At the DFT (PBEsol) level, the band of the antisymmetric deformation of CH3 bonded to N (4 modes per cell) at the reacting site after the step O-H* + O-Hf(C5H5)(NMe2)2* → (O)2Hf(C5H5)(NMe2)* + HNMe2 (earlier: HfCp(NMe2)3 binds at O-H and loses NMe2 as HNMe2) on amorphous SiO2 with 4.1 OH per nm² (1.5 nm² cell) (remark: not checked against measurements; one small patch, and a learned potential made the glass; the product may have lower forms) shows an IR band intensity per simulation cell (electric field along the surface normal) of 7.6 km/mol.
At the rev-vdW-DF2 level, the band of the O-H stretch of OH bonded to Si (one mode per cell) at the reacting site after the step O-H* + HfCl4 → O-HfCl3* + HCl on Si(100)-(2×1), with one OH and one H on each dimer, and every OH on the same side of the row (1.2 nm² cell) (remark: not checked against measurements; the product may have lower forms) shows an IR band intensity per simulation cell (electric field along the surface normal) of 21 km/mol.
At the DFT (PBEsol) level, the band of the bend of NH bonded to two Si (the higher in wavenumber of 2 such; one mode per cell) at the reacting site before the step N-H* + Hf(NEtMe)4 → N-Hf(NEtMe)3* + HNEtMe on β-Si3N4(0001) with 6.0 NH2 and 6.0 NH per nm² (1.5 nm² cell) (remark: not checked against measurements) shows an IR band intensity per simulation cell (electric field along the surface normal) of 11 km/mol.